First-principles data

| formula | symmetry | functional | bulk modulus B<sub>0</sub> [GPa] |
|---|---|---|---|
| orthorhombic BaCa<sub>2</sub>S<sub>3</sub> | No. 71 | PET-OMat-S (machine-learned potential) | 43 |
| Ca5NbO6 | C2/m | PBEsol | 134 |
| tetragonal Rb<sub>2</sub>CdBr<sub>4</sub> | No. 139 | MACE-MPA-0 (machine-learned potential) | 13 |
| La3PS2 | Immm | PBEsol | 86 |
| trigonal Cd<sub>2</sub>SnS<sub>3</sub> | No. 164 | LDA | 84 |
| orthorhombic Cu<sub>4</sub>Si | No. 65 | PET-MAD-S 1.6 (machine-learned potential) | 125 |
| monoclinic Cu<sub>3</sub>In<sub>2</sub>ScO<sub>6</sub> | No. 12 | PBEsol | 137 |
| BaCuScSe3 | P21/m | PET-MAD-S 1.6 (machine-learned potential) | 48 |
| tetragonal NaAg<sub>4</sub>Br<sub>5</sub> | No. 139 | GFN1-xTB (tight binding) | 48 |
| K3NaN4I2 | Cm | PET-MAD-S 1.6 (machine-learned potential) | 14 |
| rhombohedral Ca<sub>4</sub>As<sub>2</sub>HI | No. 166 | PET-OMat-S (machine-learned potential) | 29 |
| tetragonal La<sub>2</sub>PtZnN | No. 123 | PET-OMat-S (machine-learned potential) | 89 |
| tetragonal AlCoB | No. 129 | PET-OMat-S (machine-learned potential) | 182 |
| trigonal PtPbBiO<sub>6</sub> | No. 149 | MACE-MPA-0 (machine-learned potential) | 50 |
| tetragonal ordered In<sub>0.5</sub>Al<sub>0.5</sub>YN<sub>2</sub> | No. 82 | PBEsol | 137 |
| tetragonal Ba<sub>4</sub>AuZn | No. 123 | HSE06 | 16 |